Compound & Symmetry & Method & Result \\
\hline
Mg2AgGaSe4 (magnesium silver gallium selenide) & I-42m & HSE06 & ρ 4.385 g/cm3; average nearest-neighbour interatomic distance 2.488 angstrom; unit-cell parameter a 6.009 angstrom; c-axis lattice parameter 11.37 angstrom; average distance d_avg from Se to the 4 nearest atoms 2.559 angstrom \\
CdHgS2 (cadmium mercury sulfide) & Cmmm & r²SCAN & ρ 5.775 g/cm3; average nearest-neighbour interatomic distance 2.520 angstrom; unit-cell parameter a 10.06 angstrom; length of lattice vector b 10.22 angstrom; c-axis lattice parameter 4.218 angstrom; average distance d_avg from Hg to the 4 nearest atoms 2.576 angstrom \\
Ca2PdO4 & Fd-3m & r²SCAN & ρ 4.157 g/cm3; average nearest-neighbour interatomic distance 2.089 angstrom; unit-cell parameter a 9.286 angstrom; average distance d_avg from Pd to the 4 nearest atoms 1.992 angstrom \\
MoCu4Ni3 & Pmm2 & r²SCAN & ρ 9.347 g/cm3; average nearest-neighbour interatomic distance 2.454 angstrom; unit-cell parameter a 2.505 angstrom; length of lattice vector b 8.264 angstrom; c-axis lattice parameter 4.516 angstrom; average distance d_avg from Cu to the 12 nearest atoms 2.553 angstrom \\